Formula	Symmetry	System	Theory	Remark	Result
Bi2O2S	Pnnm	+1.5% biaxial strain in the (100) plane, other dimensions held	rSCAN	doubtful	hole effective mass (harmonic mean over directions) 0.914 m_e
Be₂CuScTe₄	No. 121	-	r2SCAN	-	hole effective mass (harmonic mean over directions) 0.740 m_e; modulus of rigidity (Hill average) 19.33 GPa; aggregate Young's modulus Y (VRH) 51.74 GPa; c11 68.27 GPa; c12 40.21 GPa
RbScGaF₇	No. 71	-	mBEEF	doubtful	hole effective mass (harmonic mean over directions) 5.507 m_e
HfTi3O8	Cm	+1% biaxial strain in the (001) plane	PBEsol	-	hole effective mass (harmonic mean over directions) 2.819 m_e; strain energy Es 1.814 meV per atom; average in-plane normal stress (+ tensile, − compressive) 2.667 GPa
Mo₃WTe₈	No. 44	-0.75% isotropic strain within the (010) plane	rev-vdW-DF2	doubtful	hole effective mass (harmonic mean over directions) 0.658 m_e
Sn₃GeO₈	No. 47	-0.5% isotropic strain within the (010) plane	mBJ	-	hole effective mass (harmonic mean over directions) 1.986 m_e
SOCl₂	No. 14	at p = 2 GPa	HSE06+D3	doubtful	hole effective mass (harmonic mean over directions) 4.164 m_e
C₄Br₂F₆Te	No. 15	at p = 3 GPa	rVV10	-	hole effective mass (harmonic mean over directions) 1.756 m_e
TaNbN₂	No. 44	-2% isotropic strain within the (001) plane	vdW-DF2	doubtful	hole effective mass (harmonic mean over directions) 0.174 m_e
Ga5InP4Sb2	Pmm2	-	r2SCAN	-	hole effective mass (harmonic mean over directions) 0.149 m_e
CdClI	No. 11	uniaxially strained by +3.6% along [001]	r2SCAN+D3(BJ)	doubtful	hole effective mass (harmonic mean over directions) 0.689 m_e
CsBiSSe	No. 160	+0.8% isotropic strain within the (0001) plane	TASK	-	hole effective mass (harmonic mean over directions) 1.052 m_e
BiSbTe₃	-	sheet	MS2	-	hole effective mass (harmonic mean over directions) 0.456 m_e
Mg₂Zn₄SeTe₅	No. 156	-	PBEsol	-	hole effective mass (harmonic mean over directions) 0.257 m_e
Cs₂KYBr₆	No. 225	+2.4% isotropic strain within the (001) plane	HSE06	doubtful	hole effective mass (harmonic mean over directions) 1.993 m_e
MgHg2S2Se	C2	-	rev-vdW-DF2	-	hole effective mass (harmonic mean over directions) 0.637 m_e
hexagonal close-packed Ar	-	-	SCAN	doubtful	hole effective mass (harmonic mean over directions) 3.894 m_e
C₂I₄O₂Pt₂	No. 15	+0.8% isotropic strain within the (010) plane	rev-vdW-DF2	doubtful	hole effective mass (harmonic mean over directions) 1.928 m_e
C₅H₄N₂O₃S₂	No. 2	-3.6% biaxial strain in (001), no Poisson relaxation	r2SCAN+D3(BJ)	doubtful	hole effective mass (harmonic mean over directions) 1.670 m_e
PNO₂F₆	No. 12	-	BLYP+D3(BJ)	doubtful	hole effective mass (harmonic mean over directions) 7.468 m_e
LaMoN3	P21/m	+2% biaxial strain in the (001) plane, other dimensions held	r2SCAN	doubtful	hole effective mass (harmonic mean over directions) 1.529 m_e
C₄O₂Se₄	No. 14	+1.5% biaxial strain in (010), no Poisson relaxation	rVV10	doubtful	hole effective mass (harmonic mean over directions) 2.695 m_e
CsIrS₂	No. 194	-	WC	-	hole effective mass (harmonic mean over directions) 0.816 m_e
C₅Cl₃MnO₅Sn	No. 14	-1% isotropic strain within the (001) plane	HSE06	doubtful	hole effective mass (harmonic mean over directions) 7.580 m_e
Pb2CdBeTe4	P3m1	-	WC	-	hole effective mass (harmonic mean over directions) 0.542 m_e
NaIn₂Br₃	No. 15	C2 ordering, 56% unlike pairs	EV93	doubtful	hole effective mass (harmonic mean over directions) 0.790 m_e
InVO₄-V	-	+1.6% isotropic strain within the (001) plane	r2SCAN	-	hole effective mass (harmonic mean over directions) 1.314 m_e; strain energy Es 4.472 meV per atom; average in-plane normal stress (+ tensile, − compressive) 4.265 GPa
C₅H₁₀N₂Se₂	No. 15	at the lattice parameters of C₅H₁₀N₂S₂	r2SCAN+D3(BJ)	-	hole effective mass (harmonic mean over directions) 2.855 m_e
C₆H₄ClNO	No. 4	at p = 0.5 GPa	LDA	doubtful	hole effective mass (harmonic mean over directions) 5.536 m_e
AgLaSe₂	No. 166	-	PBEsol	doubtful	hole effective mass (harmonic mean over directions) 0.433 m_e
Sr4N2FBr	R-3m	-	AM05	doubtful	hole effective mass (harmonic mean over directions) 4.551 m_e
Pb₃Cd₂Se₅	No. 166	uniaxially strained by -1% along [112̄0]	PBEsol	doubtful: the gap is so narrow that the bands may be inverted	hole effective mass (harmonic mean over directions) 0.230 m_e